1. GaMo₄S₈ in F4̄3m, No. 216: PBE0 energy of formation -0.90 eV per atom
2. Pr2Te4O11 in C2/c: DFT (PBE) energy of formation -1.79 eV per atom
3. sillenite bismuth silicon oxide: DFT (PBEsol) energy of formation -1.41 eV per atom
4. osmium(VIII) oxide (OsO₄) in C2/c, No. 15: rev-vdW-DF2 energy of formation -1.05 eV per atom [expt.: formation enthalpy -394.1 kJ/mol]
5. rock salt lead sulphide: MS2 energy of formation -0.52 eV per atom [expt.: formation enthalpy -100.4 kJ/mol, or -0.5203 eV/atom (298 K)]
6. Cs2Hg6S7 in P42nm: r²SCANh energy of formation -0.56 eV per atom
7. orthorhombic terbium manganite: DFT (PBE) energy of formation -2.63 eV per atom
8. KTA (KTA): B3LYP energy of formation -2.33 eV per atom